DFT results

Formula & System & Theory & Remark & Highest spin moment of any atom [Bohr magnetons] \\
\hline
(0001) rhombohedral NdOF surface & 13.0 Å film & DFT (PBEsol) & doubtful: the run may have ended in a false, metastable or unconverged electronic or spin state & 2.893 \\
Cs2MoOF5 & (100)-oriented slab, about 10 Å thick ({110} on the underlying cubic axes) & DFT (PBEsol) & - & 0.504 \\